F-adsorbed Au(111) (θ = 6.9 F/nm², initially adsorbate-free surface), 0.87 nm² supercell | r2SCAN+rVV10 (remark: a rebuilt layer, which a real surface needn't reach; from a provisional projection) | mean ICOHP of the intact back bonds to Au before the modification (surface Au bonded to 1 F of the added atoms): -0.67 eV | mean ICOHP of the intact back bonds to Au after the modification (surface Au bonded to 1 F of the added atoms): -0.69 eV